{"compound": "vacancy-compensated Sr-doped Pca2₁ Hf0.5Zr0.5O2, Sr on 3.12% of cation sites and vacancies on 1.56% of O sites", "system": "in-plane cell vectors of the polar phase's (111) plane scaled by -3% biaxial strain, own orientation of lowest energy, one special quasi-random Zr16Hf15SrO63 cell", "method": "r2SCAN+rVV10", "mean net Bader charge of Sr [e]": 1.58, "mean net Bader charge of Hf [e]": 2.72, "mean net Bader charge of Zr [e]": 2.68, "mean net Bader charge of O [e]": -1.35}